Simulation summary

compound & case & theory & remark & out-of-plane IR intensity per cell [km/mol] \\
\hline
otherwise H-covered Si(110) & band of the Si-H stretch of SiH bonded to three Si (2 modes per cell) beside the reacting site before the step SiH2Cl2(g) → SiH2Cl* + Cl* (at two bonded surface atoms (bare Si and bare Ge)), 1.3 nm² cell & rev-vdW-DF2 & not checked against measurements & 24 \\